formula & symmetry & observed & functional & AFQMC cohesive energy [eV per atom] & ratio of the correlation contribution to the total cohesive energy [%] \\
\hline
anti-Ruddlesden-Popper Ba4Sb2O & I4/mmm & - & AFQMC on cohesion (with the RPA's size correction) & 4.00 & 40.3 \\
SrAs2S4 & P1 & - & AFQMC on cohesion (with the RPA's size correction) & 3.59 & 51 \\
SnTe & Pnma & SnTe (Fm-3m): cohesive energy = 568 kJ/mol, or 2.94 eV per atom (heats of formation) & AFQMC on cohesion (with the RPA's size correction) & 3.181 & 62 \\
InMg2PN4 & Pmn21 & - & AFQMC on cohesion (with the RPA's size correction) & 4.439 & 46 \\